PET-OMat-S (machine-learned potential) gives tetragonal Pb3ZnSe4 (P4/mmm) a G_Hill of 22.36 GPa, a Young's modulus (Voigt–Reuss–Hill average) of 57.51 GPa, a stiffness matrix element C11 of 74.09 GPa, a stiffness matrix element C12 of 43.76 GPa, a stiffness matrix element C13 of 14.84 GPa and a stiffness matrix element C33 of 108.0 GPa.
MACE-MPA-0 (machine-learned potential) predicts that trigonal Ni2AuSn2 (P3m1) has a G_Hill of 42.87 GPa, a Young's modulus (Voigt–Reuss–Hill average) of 114.6 GPa, a stiffness matrix element C11 of 174.1 GPa, a stiffness matrix element C12 of 101.4 GPa, a stiffness matrix element C13 of 70.66 GPa and a stiffness matrix element C33 of 215.0 GPa.
PET-OMAD-S (machine-learned potential) predicts that tetragonal Au2In (I4/mmm) has a G_Hill of 9.80 GPa, a Young's modulus (Voigt–Reuss–Hill average) of 28.51 GPa, a stiffness matrix element C11 of 101.8 GPa, a stiffness matrix element C12 of 92.81 GPa, a stiffness matrix element C13 of 100.5 GPa and a stiffness matrix element C33 of 215.6 GPa.
revPBE0 gives orthorhombic K2PdS2 (Cmc2_1) a G_Hill of 13.56 GPa, a Young's modulus (Voigt–Reuss–Hill average) of 35.73 GPa, a maximum zone-centre phonon frequency ω_max of the modelled cell of 330.4 1/cm, a VRH Poisson's ratio of 0.317, a longitudinal wave velocity of the polycrystalline aggregate of 3.984 km s⁻¹ and a vt (polycrystal) of 2.061 km s⁻¹.
PET-OMAD-S (machine-learned potential) predicts that CGe3Si (Imm2) has a G_Hill of 56.57 GPa, a Young's modulus (Voigt–Reuss–Hill average) of 142.6 GPa, a VRH Poisson's ratio of 0.261, a Vickers hardness predicted by an empirical model of 8.542 GPa, a longitudinal wave velocity of the polycrystalline aggregate of 5.963 km s⁻¹ and a vt (polycrystal) of 3.393 km s⁻¹.
PET-OMAD-S+D3(BJ) (machine-learned potential) gives trigonal InGeBiS (P3m1) a G_Hill of 20.04 GPa, a Young's modulus (Voigt–Reuss–Hill average) of 51.89 GPa, a stiffness matrix element C11 of 76.49 GPa, a stiffness matrix element C12 of 25.20 GPa, a stiffness matrix element C13 of 28.47 GPa and a stiffness matrix element C33 of 62.76 GPa.
GGA-PBEsol predicts that orthorhombic SrPdO3 (Cmcm) has a G_Hill of 73.32 GPa, a Young's modulus (Voigt–Reuss–Hill average) of 189.2 GPa, a maximum zone-centre phonon frequency ω_max of the modelled cell of 580.1 1/cm, a VRH Poisson's ratio of 0.291, a longitudinal wave velocity of the polycrystalline aggregate of 6.104 km s⁻¹ and a vt (polycrystal) of 3.316 km s⁻¹.
PET-OMat-S (machine-learned potential) predicts that orthorhombic BeZn3S2Se2 (Amm2) has a G_Hill of 34.15 GPa, a Young's modulus (Voigt–Reuss–Hill average) of 87.32 GPa, a VRH Poisson's ratio of 0.278, a longitudinal wave velocity of the polycrystalline aggregate of 5.046 km s⁻¹, a vt (polycrystal) of 2.796 km s⁻¹ and an elastic-constant Debye temperature TD of 339.9 K.